We ran GGA-PBE on ordered Zr0.5Ti0.5O2(1 0 0) (Pmma, #51) (3.9 Å slab) and found that its EA is 4.1 eV.
When a 2D sheet of ordered Hf0.5Zr0.5Se2 (C2/m, #12) (2-layer slab) is calculated with GGA-PBEsol, the EA is 5.2 eV.